{"formula": "HgSbS3", "case": "two-dimensional (2D) nanosheet", "xc": "GGA-PBEsol", "lattice constant a [Å]": 6.434, "lattice constant b [Å]": 6.474, "mean distance to the nearest neighbour [Å]": 2.378, "height between the outermost atoms [Å]": 5.146, "mean distance from S to its nearest neighbour [Å]": 2.359}
{"formula": "ordered Sn0.25Ge0.75Te", "sg": "#8", "xc": "GGA-PBEsol", "lattice constant a [Å]": 7.442, "lattice constant b [Å]": 4.220, "lattice constant c [Å]": 14.13}
{"formula": "bcc Fe", "xc": "GGA-PBEsol", "lattice constant a [Å]": 2.788, "density [g/cm³]": 8.561, "mean distance to the nearest neighbour [Å]": 2.414, "shortest distance between two atoms [Å]": 2.414, "observed": "a = 2.866 Å (bcc), density = 7.86 g/cm³ (bc cubic, 293 K)"}
{"formula": "AuCuSn2", "sg": "#146", "xc": "GGA-PBEsol", "lattice constant a [Å]": 7.357, "lattice constant c [Å]": 15.71}
{"formula": "CuCd2GaS4", "sg": "#121", "case": "silver dopant on a copper site, 1 out of 5", "xc": "r2SCAN meta-GGA", "lattice constant a [Å]": 5.603, "lattice constant c [Å]": 11.27, "mean distance from the doped site to its 4 nearest neighbours [Å]": 2.553, "change in volume per atom [%]": 1.444}
{"formula": "PdNiSi2", "sg": "Pmm2", "case": "C substituting for Si (next to 2 Ni, 4 Pd and 4 Si), 25% C", "xc": "r2SCAN meta-GGA", "lattice constant a [Å]": 3.579, "lattice constant b [Å]": 2.836, "lattice constant c [Å]": 4.953, "mean distance from the doped site to its 10 nearest neighbours [Å]": 2.538, "change in volume per atom [%]": -2.171}
{"formula": "Ga2AlP2Sb", "sg": "#44", "case": "germanium dopant on a gallium site (next to 2 P and 2 Sb), -2.25% biaxial strain in the (001) plane ({001} in the parent tetragonal cell), 1/10 doping", "xc": "GGA-PBEsol", "lattice constant a [Å]": 3.920, "lattice constant b [Å]": 3.922, "lattice constant c [Å]": 17.49, "mean distance from the doped site to its 4 nearest neighbours [Å]": 2.506, "change in volume per atom [%]": 0.506}
{"formula": "BaSrTi2O6", "sg": "Pmm2", "case": "Hf substituting for Ti (site 1 of 2), 1 in 8", "xc": "r2SCAN meta-GGA", "lattice constant a [Å]": 3.963, "lattice constant b [Å]": 5.652, "lattice constant c [Å]": 5.667, "mean distance from the doped site to its 6 nearest neighbours [Å]": 2.056, "change in volume per atom [%]": 1.841}
{"formula": "In2Te3", "sg": "R-3m", "xc": "PBE+D3(BJ)", "lattice constant a [Å]": 4.272, "lattice constant c [Å]": 28.19, "density [g/cm³]": 6.848, "mean distance to the nearest neighbour [Å]": 2.942, "mean spacing of the layers [Å]": 9.395, "observed": "a = 4.27, c = 29.65 Å (tetradymite type, high-pressure phase); In2Te3 (F-43m): density = 5.8 g/cm³"}
{"formula": "Sr2MoCrO6", "sg": "#123", "xc": "DFT-LDA", "remark": "not the ground state", "lattice constant a [Å]": 3.868, "lattice constant c [Å]": 7.635, "density [g/cm³]": 6.095, "mean distance to the nearest neighbour [Å]": 2.053, "mean distance from Mo to its 6 nearest neighbours [Å]": 1.933}
{"formula": "Ag", "sg": "Fm-3m", "case": "Mg substituting for Ag, 1 in 27", "xc": "DFT-LDA", "lattice constant a [Å]": 4.007, "mean distance from the doped site to its 12 nearest neighbours [Å]": 2.831, "change in volume per atom [%]": 0.283}
{"formula": "Mo6GaAl", "sg": "Pm-3", "xc": "GGA-PBEsol", "lattice constant a [Å]": 4.919}
{"formula": "Ag9In2Sn", "sg": "P-3m1", "case": "Hg substituting for In, 25% Hg", "xc": "GGA-PBEsol", "lattice constant a [Å]": 5.890, "lattice constant c [Å]": 7.136, "mean distance from the doped site to its 12 nearest neighbours [Å]": 2.934, "change in volume per atom [%]": -0.111}
{"formula": "ZrTi3N4", "sg": "Pm-3m", "xc": "GGA-PBEsol", "lattice constant a [Å]": 4.314}
{"formula": "HfTaSe3Te", "sg": "#6", "xc": "r2SCAN+D3(BJ)", "lattice constant a [Å]": 6.343, "lattice constant b [Å]": 3.648, "lattice constant c [Å]": 12.77}
{"formula": "ordered InP0.25Sb0.75", "sg": "#25", "xc": "GGA-PBEsol", "lattice constant a [Å]": 4.495, "lattice constant b [Å]": 9.022, "lattice constant c [Å]": 6.337, "density [g/cm³]": 5.527, "mean distance to the nearest neighbour [Å]": 2.690, "mean distance from Sb to its 4 nearest neighbours [Å]": 2.810}